## amorphous multicomponent oxide with In, Ga and Zn cations in a mole ratio of 1:2:1, In atom (bonded to 6 O; 3.96 Å from the defect) at interstitial H (charge +1; as a hydroxyl; nearest metals Ga at 2.5 Å, Zn at 2.5 Å, Zn at 2.6 Å, In at 2.8 Å and Ga at 3.0 Å)
r2SCAN results
remark: such values missed their lab check, which had only other elements; a learned potential made the glass
QCC C_Q for In-115: 184 MHz
electric field gradient asymmetry parameter: 0.85

## gallium zinc oxide (amorphous, 5 Ga per 1 Zn), O atom (neighbours Ga at 1.81 Å (which has 3 O), Ga at 1.96 Å (4 O), Zn at 2.11 Å (6 O); 2.78 Å from the defect) at an O vacancy (charge +1; the missing O was bonded to 3 Ga; nearest metals Ga at 1.5 Å, Ga at 1.7 Å, Ga at 3.0 Å, Ga at 3.2 Å and Ga at 3.6 Å)
r2SCAN results
remark: a learned potential made the glass; this form is never the stable one in HSE06
l = 0 component of the spin population in the atom's PAW augmentation sphere: 0.005 electrons
p spin population ρp inside the atom's PAW sphere: 0.059 electrons

## Si2H6 decomposition (Si2H6* → 2 SiH3*) on Si-terminated tetragonal MoSi2(112) predosed with 16.9 F per nm², slab area 1.24 × 10⁻¹⁴ cm² per cell
harmonic transition-state theory on optB88-vdW//rev-vdW-DF2 results
remark: the same calculation in rev-vdW-DF2 missed its lab check on clean surfaces' barriers; the surface itself rearranges; the layer rearranges into a higher form than its reference, and a lower one may exist; the layer has a lower arrangement that the search missed; may include a further rebuilding of the surface; only an estimate, as no saddle converged
log10 of the reverse rate coefficient in s⁻¹ per surface site at 300 °C, for unit coverages of the reacting species: -10.0

## monoclinic ZrO2(001) after hydroxylation, with 7.5 bridging OH per nm², recoil ejection of OH from the surface, OH launched as a whole along the outward normal, its O having 2 bonds to surface Zr and lying 0.48 Å below the outermost atom, 1.07 nm² surface cell, T = 0 K
r2SCAN results
remark: not checked against measurements
unrelaxed removal energy of neutral OH (all atoms fixed): 5.81 eV

## Al7BN8 [Cm], Ca on B's site, an ordered alloy
HSE06 results
remark: the host's gap may be too narrow; not checked against measurements
(+/0) donor level above the valence band: 0.13 eV
(+/0) donor level below the conduction band: 4.91 eV
(0/−) acceptor level above the valence band: 0.50 eV
(0/−) acceptor level below the conduction band: 4.54 eV

## gaseous CoCp(NMe3), name: (cyclopentadienyl)(trimethylamine)cobalt
G0W0@ωB97X-D3(BJ)//ωB97X-D3(BJ) results
remark: not checked against measurements
binding energy of the occupied level numbered 7 from the HOMO, degenerate sets counted once: 7.9 eV
binding energy of the occupied level numbered 8 from the HOMO, degenerate sets counted once: 8.8 eV
binding energy of the occupied level numbered 9 from the HOMO, degenerate sets counted once: 9.1 eV
binding energy of the occupied level numbered 10 from the HOMO, degenerate sets counted once: 10.8 eV
binding energy of the occupied level numbered 11 from the HOMO, degenerate sets counted once: 11.0 eV
binding energy of the occupied level numbered 12 from the HOMO, degenerate sets counted once: 12.0 eV

## HfO2/SiO2 gate stack on Si(001), Hf atom (bonded to 6 O at 1.92 to 2.24 Å; 2.4 Å from the defect's centre; 2.3 Å into the amorphous HfO2 from the SiO2/HfO2 interface nearest the channel's upper face) at an O vacancy (charge +2; 1.1 Å into the amorphous HfO2 from the SiO2/HfO2 interface nearest the channel's upper face) in a stack
HSE06 ΔSCF results
remark: atoms' shifts narrowly missed their lab check; one small model of the interface; includes a wider rearrangement of the stack; without the defect, a final state kept from drawing electrons into an empty level; a final state kept from drawing electrons into an empty level; the frozen core made Hf's shifts 21% too large in test molecules
Hf 4f binding energy shift with respect to the same atom without the defect: 0.49 eV

## bare Pd(111), C atom (in C5H5; bonded to H and 2 C, and to Pd of the surface; one of 5 alike) of reacted MgCp2 (split into C5H5Mg (on Pd) and C5H5 (on Pd)), coverage 0.95 per nm²
r2SCAN ΔSCF on r2SCAN+rVV10 geometries results
remark: its lab check passed, but had no case like this; other products may be lower
C 1s core-level binding energy relative to EF (calibrated against one experimental peak): 284.08 eV

## amorphous HfO2 surface with an OH density of 6.7 nm⁻², reaction O-AlMe2* + H2O → O-AlMe(OH)* + CH4 (co-reactant's ligand exchange; following O-H* + AlMe3 → O-AlMe2* + CH4; the grafted Al is bonded to one O and one OH of the surface), slab model with a 1.19 nm² lateral cell
transition-state theory on rev-vdW-DF2//r2SCAN+rVV10 results
remark: r2SCAN+rVV10 missed its lab check on barriers; a higher saddle may lie on the way; one patch of a glass that a learned potential made; the barrier may be largely the molecule's release from another site
base-10 logarithm of the per-site rate (s⁻¹, per free site) of barrier crossing from the gas at 1 Torr and 100 °C: -1.9
base-10 logarithm of the per-site rate (s⁻¹, per free site) of barrier crossing from the gas at 1 Torr and 200 °C: -1.2
base-10 logarithm of the per-site rate (s⁻¹, per free site) of barrier crossing from the gas at 1 Torr and 300 °C: -0.7
base-10 logarithm of the per-site rate (s⁻¹, per free site) of barrier crossing from the gas at 1 Torr and 400 °C: -0.3
log10(k/s⁻¹) from the adsorbed state at 100 °C: 2.2
log10(k/s⁻¹) from the adsorbed state at 200 °C: 4.5

## bare Ge(100), with buckled dimers (p(2×2)), S atom (bonded to 2 H, and to Ge of the surface) of intact adsorbed H2S, coverage 0.78 per nm²
r2SCAN on r2SCAN+rVV10 geometries results
Bader charge on S in the ground state: 0.05 e

## indium gallium oxide (amorphous, 2 In per 1 Ga), In atom (bonded to 5 O; 3.94 Å from the defect) at an O vacancy (charge +2; the missing O was bonded to 3 In; nearest metals In at 2.3 Å, In at 2.6 Å, Ga at 2.9 Å, In at 3.3 Å and Ga at 3.4 Å)
LAK on r2SCAN geometries results
remark: such values missed their lab check, which had only other elements; a learned potential made the glass
QCC C_Q for In-115: 112 MHz

## cubic diamond (C), defect pair of the vacancy and a substitutional beryllium dopant, charge +1, spin 1/2, about Cs symmetry, nucleus: C with 3 C at 1.50 to 1.51 Å and 1 Be at 2.03 Å, with the most spin
r2SCAN on HSE06 geometries results
remark: may not be the lowest state of this charge
net spin within the atom's Voronoi cell: 0.263 electrons

## β-Si3N4, defect pair of oxygen in an interstitial position and oxygen in an interstitial position, spin magnetic moments of 1 and 0 μB in charge states -1 and -2, respectively
r2SCAN results
remark: this method missed its lab check
(−/2−) double acceptor level above the valence band: 1.97 eV
(−/2−) double acceptor level below the conduction band: 3.01 eV

## first intermediate in the aqueous cleavage of the Si-Si bond of SiH(OSiH3)(SiH3)-SiH3 (a cluster model of silicon's native oxide) by HF2⁻ with NH4⁺, 3 further explicit waters, etchant at 1 mol/L, its parts already together, associative path; at this point: adduct
B3LYP-D4/C-PCM results
length of the Si–Si bond to the leaving group: 2.341 Å
Si–F bond distance (new bond): 2.289 Å
angle between the newly formed bond and the leaving-group bond: 77 °

## subsurface interstitial O under the Si-terminated TaSi2(10-12) surface, the most weakly bound atom of an adsorbed layer of 9.8 O atoms/nm² (10 per cell), with the others left on the surface, most stable site 2.15 to 4.3 Å deep
rev-vdW-DF2 results
lowest of the three vibrational frequencies of O (host atoms fixed): 272 cm-1
frequency ν of the second stiffest of the three localized O modes with the host held fixed: 304 cm-1
frozen-host frequency of the hardest of the three vibrational modes of the oxygen atom: 710 cm-1

## indium gallium oxide (amorphous, 1 In per 1 Ga), O atom (bonded to 2 In and 1 Ga; 2.75 Å from the defect) at an O vacancy holding one H (charge +1; as H on metal; the missing O was bonded to 2 In and 1 Ga; nearest metals Ga at 1.7 Å, In at 2.2 Å, In at 2.3 Å, In at 3.6 Å and In at 3.7 Å)
r2SCAN results
remark: such values missed their lab check; a learned potential made the glass
electric quadrupole coupling constant C_Q of the O-17 nucleus: 5.95 MHz
electric field gradient asymmetry parameter: 0.42

## BaSnO3 crystallized in a perovskite lattice, (111) film at 0% biaxial strain, space group Pm-3m, pseudocubic axes a ≤ b ≤ c
r2SCAN+rVV10 results
remark: this method missed its lab check; r2SCAN+rVV10 missed a lab check of how strain shifts anatase's soft mode
soft-mode dielectric strength normalised to the sum over all polar phonons (E ∥ a): 0.33
ratio of the soft-mode dielectric strength to the ionic permittivity along b: 0.33

## 4H-SiC [P63mc], Be on Si's site next to Cl on C's site, on the hexagonal site of C and the quasi-cubic site of Si, net spin 0 μB at charge +1 and 1 μB at charge 0, in a metastable form at charge +1
r2SCAN + one-dimensional multiphonon theory with HSE06 coupling results
remark: depends on the cell's size; the carrier changes its orbital on the way; from an extrapolated curve; near or past the s-wave limit, so it only shows fast capture; such values missed their lab check badly, and real capture can be far faster
electron-capture cross section of the +1 charge state at 300 K, direct multiphonon process: 2.3e-13 cm²

## the 180° domain wall on (11-20) in R3c LiTaO3, the Y wall, at +3% biaxial strain across the polar axis
HSE06 on r2SCAN+rVV10 geometries results
remark: not checked against measurements
computed energy gap (of a single domain, on the supercell's k-mesh): 5.30 eV
computed energy gap (with the walls, on the supercell's k-mesh): 4.98 eV
VBM position relative to the single-domain VBM: 0.05 eV
conduction band edge relative to a single domain's: -0.27 eV

## a-SiO2 (4.1 OH/nm²), band of the symmetric C-H stretch of CH2 bonded to C and Si (one mode per cell) at the reacting site before the step O-H* + O-Si(nPr)Cl2* → (O)2Si(nPr)Cl* + HCl (earlier: Si(nPr)Cl3 binds at O-H and loses Cl as HCl), computational cell 1.5 nm² in area
r2SCAN+rVV10 results
remark: such values missed their lab check in r2SCAN+rVV10; one small patch, and a learned potential made the glass
harmonic frequency: 2995 cm-1
anharmonic vibrational frequency in the Morse approximation: 2866 cm-1
harmonic frequency with H replaced by D: 2179 cm-1

## SiCl4* → SiCl3* + Cl* on δ-Ni2Si(100) (b < a < c), Ni-terminated, 15.3 Si nm⁻² precoverage, slab area 1.05 × 10⁻¹⁴ cm² per cell
r2SCAN+rVV10//rev-vdW-DF2 results
remark: the same calculation in rev-vdW-DF2 missed its lab check on clean surfaces' barriers
ETS − EIS, with the adsorbed reactant as initial state: 0.83 eV
reverse activation energy relative to the separately adsorbed products: 1.60 eV
transition-state energy referenced to the vapour-phase reactant: 0.36 eV

## B-Nb2O5 [C2/c], interstitial Cr
HSE06 results
d_min(Cr–O), q = +6: 1.61 Å
d_min(Cr–O), q = +5: 1.62 Å
d_min(Cr–O), q = +4: 1.75 Å
d_min(Cr–O), q = +3: 1.93 Å
d_min(Cr–O), q = +2: 1.93 Å
d_min(Cr–O), q = +1: 1.94 Å

## a 6-atom W cluster on bare α-MoO3(010), unreacted with the surface
rev-vdW-DF2 results
remark: the same calculation in r2SCAN+rVV10 missed its lab check; may include a change of the surface itself; an atom lies within the surface; rests on an intact structure that is metastable against reacting with the surface; the flat form may be barely stable, or a saddle; the flat form isn't level
ΔE(upright or heaped − flat-lying): -1.15 eV

## the aqueous cleavage of the Si-O bond of Si(OH)3-OH by water, 1 further explicit water, in pure water, associative path
DLPNO-CCSD(T)/CBS//B3LYP-D4 plus ωB97M-V/SMD solvation results
remark: this method missed its lab check
relative Gibbs energy of the pre-reactive complex (25 °C, separated reactants as zero): 13.5 kJ mol⁻¹
G(TS1) − G(separated reactants) for Si–O formation at 25 °C: 69.1 kJ mol⁻¹
Gibbs energy of the addition intermediate at 25 °C measured from the isolated reactants: 64.6 kJ mol⁻¹
relative Gibbs energy of TS2 at 25 °C (Si-O cleavage and 2 H transfers, separated reactants set to zero): 115.0 kJ mol⁻¹
ΔG(separated reactants → product complex) at 25 °C: 13.7 kJ mol⁻¹

## RuCl2(CO)3* + Al* → RuCl(CO)3* + AlCl* at the Al-terminated (100) facet of RuAl with 14.9 Al per nm² already preadsorbed, slab area 1.61 × 10⁻¹⁴ cm² per cell
rev-vdW-DF2 results
remark: this method missed its lab check on clean surfaces' barriers; the surface itself rearranges; the layer is metastable; no saddle was found on the path; the clean surface's cell may differ in width
shift in the gas-referenced energy maximum of the proposed path relative to the clean surface: -0.18 eV

## hydroxylated β-Ga2O3(010), with 5.8 terminal OH and 5.8 bridging OH per nm², reaction O-H* + ZrCp(NMe2)3 → O-Zr(C5H5)(NMe2)2* + HNMe2 (first ligand exchange), 1.37 nm² cell
r2SCAN+rVV10 results
remark: this method missed its lab check on barriers; a barrierless path may exist; a lower path may exist
Ea from the adsorbed state: 0.19 eV
apparent barrier referenced to separated reactants: -1.09 eV
reverse activation energy from the adsorbed products: 0.69 eV

## non-crystalline In2O3, O atom (bonded to 3 In; 3.24 Å from the defect) at an O vacancy (charge +2; the missing O was bonded to 4 In; nearest metals In at 2.5 Å, In at 2.5 Å, In at 2.5 Å, In at 2.7 Å and In at 3.5 Å)
r2SCAN results
remark: such values missed their lab check; a learned potential made the glass
electric quadrupole coupling constant C_Q of the O-17 nucleus: 5.22 MHz
electric field gradient asymmetry parameter: 0.77

## amorphous multicomponent oxide with In, Ga and Zn cations in a mole ratio of 2:3:1, O atom (bonded to 2 In, 1 Ga and 1 Zn; 3.32 Å from the defect) at interstitial H (charge -1; as a hydroxyl; nearest metals In at 2.3 Å, Ga at 2.5 Å, Ga at 2.6 Å, Ga at 2.7 Å and Zn at 3.0 Å)
HSE06 on r2SCAN geometries results
remark: such values missed their lab check; a learned potential made the glass; metals trap two of the electrons, and in HSE06 such forms are almost never as stable as charge +1; includes a lasting rearrangement of the glass
electric quadrupole coupling constant C_Q of the O-17 nucleus: 3.79 MHz

## an O vacancy with added N near the interface of HfO2/SiO2 on Si0.75Ge0.25(001) strained to Si, 0.1 Å into the amorphous SiO2 from interface 1, the upper (001) face of Si0.75Ge0.25 against SiO2
r2SCAN results
remark: one site in one model; not checked against measurements
energy change upon passivation, with atoms supplied by or released as N2 molecules and the Fermi energy at the center of the Si0.75Ge0.25 bandgap (negative when exothermic): -0.90 eV
NH3-based passivation reaction energy with 3/2 H2 by-product (negative if exothermic), Fermi energy at mid-gap of Si0.75Ge0.25: 0.09 eV

## (001)Si/HfO2 structure, Si atom (bonded to 1 B at 2.04 Å and 3 Si at 2.35 to 2.37 Å; bonded to the added B; 1.8 Å into the Si from the interface) at a Si dangling bond (backed by two Si and one O) with B in place of the Si (charge 0; 1.1 Å into the Si from the interface) in a stack
r2SCAN ΔSCF on HSE06 geometries results
remark: atoms' shifts narrowly missed their lab check; one small model of the interface; the frozen core made Si's shifts 12% too large in test molecules
Si 2p binding energy shift with respect to the same atom without the defect: -0.02 eV

## 2×1-reconstructed Si(100) slab with both atoms of every dimer singly Cl-terminated, intact adsorbed AlHMe2, coverage 0.85 × 10¹⁴ cm⁻²
r2SCAN on r2SCAN+rVV10 geometries results
remark: at best metastable, as a reacted form is lower
adsorbate-induced vacuum level shift relative to the adsorbate-free surface: -0.01 eV

## bare TiN (100) substrate, C atom (in C2H6N; bonded to 3 H and N; one of 2 alike) of the adsorbed product of the step W(NtBu)2(NMe2)2 → W(NtBu)2(NMe2)* + NMe2*, coverage 0.86 × 10¹⁴ cm⁻²
r2SCAN on r2SCAN+rVV10 geometries results
remark: the product may have lower forms; the hole is probably overscreened in this small cell
Bader charge of C with the core hole (hole charge included): -0.76 e
number of electrons gained by the adsorbate on core-hole formation from Bader analysis, which overestimates the charge transfer: 0.62